Calculated properties

crystal	space group	case	functional	remark	result
InAl4P3Sb2	R3m	-	DFT-r2SCAN	-	heat of formation -0.43 eV atom⁻¹
Y5TiN6	C2/m	(010) surface, 15.1 Å film	DFT-PBEsol	-	work function Φ 2.50 eV
Ga2GeO5	Pnnm	-	B3LYP	-	calculated largest eigenvalue gap in the neighborhood of the Fermi level 4.750 eV; calculated E_gap (HOMO-LUMO) 4.750 eV
MgNbPd6	P4/mmm	Sc substituting for Nb, 1 in 4	HISS	-	density of states N(E) averaged over approximately E_F ± 0.4 eV 0.302 states/eV per atom
Li3BaNb4O12	Im-3	-	DFT-r2SCAN	-	unit-cell edge length a 7.721 Å
HgZn4SeS3Te	Pm	-	PBE0	-	calculated band gap 0.55 eV
Ta4Rh5In	P4/mmm	(101) surface, 8.5 Å film	DFT-r2SCAN	-	work function Φ 4.14 eV
TiPt3Si6	P3m1	-	DFT-HSE06	-	density of states N(E) averaged over approximately E_F ± 0.2 eV 0.327 states/eV per atom
Ti3Ir(010) surface	Immm	4.4 Å thick film	DFT-r2SCAN	-	density of states N(E) averaged over approximately E_F ± 0.2 eV 1.656 states/eV per atom
YSc8	I4/mmm	-	DFT-r2SCAN	-	heat of formation 0.07 eV atom⁻¹
K2MgH4	I4/mmm	-	HSEsol	-	calculated lowest direct band-gap energy E_dir 4.735 eV
Y2Ir3Si5	C2/c	-	DFT-r2SCAN	-	unit-cell edge length a 12.82 Å; b lattice parameter 9.938 Å; lattice constant c 5.815 Å
CoTiRhSe4	Cm	(010) surface, 5.2 Å film	DFT-HSE06	-	maximum local spin moment 2.223 μ_B
Zr2PdAl(110) surface	P4/mmm	10.6 Å thick film	DFT-HSE06	-	density of states N(E) averaged over approximately E_F ± 0.2 eV 0.486 states/eV per atom
GeSi8C3	Pmm2	neutral Si-on-C antisite (next to 1 C), 24 atoms per supercell	DFT-r2SCAN	-	maximum displacement of a host atom from its unrelaxed position 0.366 Å
GdNi4Si	Cmmm	-	PBEsol+SOC	-	density of states N(E) averaged over approximately E_F ± 0.4 eV 0.623 states/eV per atom; maximum local spin moment 6.753 μ_B; magnitude of the largest atomic orbital magnetic moment 0.039 μ_B
MnNi2Ga3(110) surface	P4/mmm	7.7 Å thick film	DFT-HSE06	-	calculated band gap 0.00 eV
Pb3SnSe2Te2	P4mm	In-for-Sn substitution, 1 out of 4	r²SCAN+SOC	doubtful: it includes the strain energy of another functional's geometry	substitutional energy -0.02 eV
La2Au7Al3	P2/m	Si-for-Al substitution (next to 2 Al and 6 Au), 1 out of 6	DFT-r2SCAN	-	substitutional energy 0.74 eV
BaZnIn3(100) surface	I4mm	4.7 Å thick film	r²SCAN+rVV10	-	work function Φ 3.68 eV
BeZnTe2	P3m1	-	DFT-HSE06	-	unit-cell edge length a 4.149 Å; lattice constant c 6.873 Å
Ba6Zn3InGe4	C2	-	DFT-r2SCAN	-	heat of formation -0.56 eV atom⁻¹
MgCdZn2Se4	I-42m	P-for-Se substitution, 1 out of 16	DFT-r2SCAN	-	unit-cell edge length a 5.773 Å; lattice constant c 11.94 Å; avg. dopant–NN distance (4 neighbors) 2.427 Å; relative change in volume per atom -0.736 %
LuSn2	-	(001) film, about 8 Å thick, with Sc for the outermost Lu	DFT-r2SCAN	-	work function Φ 4.01 eV
CuGa2Te4(101) surface	I-42m	10.3 Å thick film	HISS	-	calculated band gap 0.00 eV
AuAgSb(110) surface	F-43m	9.1 Å thick film	r²SCAN+SOC	-	surface energy 0.55 J m-2
ScCuOS	P4/nmm	(101) surface, 16.5 Å film	DFT (LDA)	-	E_vac − E_CBM 3.40 eV
SbTe	P-3m1	Li-for-Sb substitution (site 2 of 3), 1 out of 24	vdW-DF-cx	doubtful: it includes the strain energy of another functional's geometry	substitutional energy -1.33 eV
InAl4P4As(11-20) surface	R3m	4.0 Å thick film	LAK	-	calculated band gap 2.68 eV
AgAu3Cu2Sn2	Pm	neutral Au-on-Cu antisite (next to 2 Ag, 3 Au, 2 Cu and 3 Sn), 32-atom cell	DFT-HSE06	-	density of states N(E) averaged over approximately E_F ± 0.4 eV 0.278 states/eV per atom
Hf4SnSe9Te	Cm	sheet, 2-layer	HSE06+D3	-	energy of cleavage 0.24 J m-2
ScCrO4	I41/amd	-	DFT-PBEsol	-	net magnetic moment μ 0.16 μB/atom